TPSS gives a (010) film of ZrO2 (about 8 Å thick, with Ti for the outermost Zr) an E_vac − E_VBM of 5.02 eV.

DFT-PBE gives Ge3Mo8Si3TaV (C2) a theoretical E_gap of 0.00 eV.